Simulation summary

compound & space group & system & theory & result \\
\hline
PuZn$_2$ & Fd$\bar{3}$m & point defect Hf$_\text{Pu}$, 1 in 8 & DFT-r2SCAN & density of states within about 0.4 eV of the Fermi level 1.069 states/eV per atom; spin polarisation near the Fermi level 52.48 %; net spin moment of the cell 39.16 μB; largest spin moment on one atom 5.181 μB \\
Fe$_4$RuSi$_7$ & I4/mmm & middle pair & r²SCAN+SOC & density of states within about 0.4 eV of the Fermi level 0.494 states/eV per atom; net spin moment of the cell 3.606 μB; largest spin moment on one atom 0.790 μB; largest orbital moment on one atom, in size 0.056 μB \\